Calculated properties

tetragonal SnMgS<sub>2</sub> (I4mm) by LDA+SOC -> reciprocal of the direction-averaged inverse hole effective mass 0.321 m_e
tetragonal Ga<sub>4</sub>AlPAs<sub>4</sub> (I-4m2) by PBE+D3 -> reciprocal of the direction-averaged inverse hole effective mass 0.129 m_e
Sc2Ge2Se5 (P-3m1) by DFT-LDA -> reciprocal of the direction-averaged inverse hole effective mass 0.663 m_e
wurtzite zinc selenide (P6<sub>3</sub>mc), biaxially strained by +1.5% in the (0001) plane by GLLB-SC -> reciprocal of the direction-averaged inverse hole effective mass 0.284 m_e [measured: unstrained ZnSe (zincblende, F-43m): hole mass 0.6 m_e (300 K)]
Mg2SnGeO6 (R3) by DFT (PBE) -> reciprocal of the direction-averaged inverse hole effective mass 1.937 m_e
antifluorite Na2Se (Fm-3m), +1% biaxial strain in the (110) plane by DFT-LDA (remark: doubtful) -> reciprocal of the direction-averaged inverse hole effective mass 0.721 m_e
3C-silicon carbide (F-43m), ε_[110] = +1%, uniaxial by GFN1-xTB (tight binding) -> reciprocal of the direction-averaged inverse hole effective mass 0.724 m_e, elastic strain energy 1.217 meV/atom, uniaxial stress (+ tensile, − compressive) 3.464 GPa [measured: unstrained SiC (3C, F-43m): hole mass 0.45 m_e]
Li3AsO4 (Pnma), on the lattice of Li3PO4 by DFT (PBE) (remark: doubtful) -> reciprocal of the direction-averaged inverse hole effective mass 4.180 m_e
monoclinic Pb<sub>6</sub>SeTe<sub>5</sub> (C2/m) by GLLB-SC (remark: doubtful) -> reciprocal of the direction-averaged inverse hole effective mass 0.155 m_e
trigonal RbAgI<sub>2</sub> (P-3m1) by r2SCAN meta-GGA -> reciprocal of the direction-averaged inverse hole effective mass 0.892 m_e
trigonal YAlN<sub>2</sub> (P3m1) by RPBE -> reciprocal of the direction-averaged inverse hole effective mass 1.778 m_e
hexagonal LiCuS (P6<sub>3</sub>/mmc) by DFT (PBE) -> reciprocal of the direction-averaged inverse hole effective mass 0.286 m_e
Hf2ZrS6 (R-3), +0.75% biaxial strain in the (0001) plane by DFT (PBE) -> reciprocal of the direction-averaged inverse hole effective mass 0.676 m_e
tetragonal CdTeMoO<sub>6</sub> (P-42<sub>1</sub>m), (001)-plane biaxial strain: +2.4%, cell clamped out of plane by rev-vdW-DF2 -> reciprocal of the direction-averaged inverse hole effective mass 1.832 m_e, elastic strain energy 8.263 meV/atom, average in-plane normal stress (+ tensile, − compressive) 4.045 GPa
CoCrCl<sub>6</sub>, 2D sheet by DFT (PBEsol) -> reciprocal of the direction-averaged inverse hole effective mass 3.217 m_e, max. atomic spin moment m<sub>s</sub> 2.755 μ_B
ScAl3O6 (P-3m1) by r2SCAN+rVV10 -> reciprocal of the direction-averaged inverse hole effective mass 0.838 m_e